Computed values

Calculations on Al substituting for W in tetragonal WO3 (P4/ncc) (1 in 8) with r2SCAN yield a max. atomic spin moment ms of 1.187 μB. Calculations on the Zn₃Pd₂Ti (110) surface (#99) (4.5 Å thick) with LDA (remark: doubtful: it includes the strain energy of another functional's geometry) yield an E_surf of 1.78 J m⁻². Calculations on the In₅Y₄Sr (110) surface (#123) (10.6 Å thick) with r2SCAN yield a mean density of states in a window of roughly ±0.2 eV centred on EF of 0.625 states/eV per atom. With r2SCAN+SOC, we obtain for TaWMo2P4 (P3m1) a mean density of states in a window of roughly ±0.2 eV centred on EF of 0.393 states/eV per atom. Calculations on platinum substituting for nickel (PtNi) (12-fold site) in Ni₅ZrSi (#123) (on 1 of 20 sublattice sites) with HSE06 yield a mean density of states in a window of roughly ±0.4 eV centred on EF of 0.241 states/eV per atom. With r2SCAN, we obtain for Cu₂NiMn (#119) a theoretical electronic band gap of 0.00 eV. With r2SCAN, we obtain for the (010) surface of MnFe2Co2 (Fmmm) (7.9 Å film) a WF of 4.57 eV. With PBEsol, we obtain for zinc substituting for gold (ZnAu) in cubic antiperovskite AuRb₃O (on 1 of 7 sublattice sites) a ΔE_sub of 1.29 eV.